First-principles data

In$_{3}$Zr [No. 139], neutral zirconium-site vacancy, in the indium-rich limit, using a cell of 36 atoms by HSE06 (remark: doubtful: it includes the strain energy of another functional's geometry) → formation energy 0.54 eV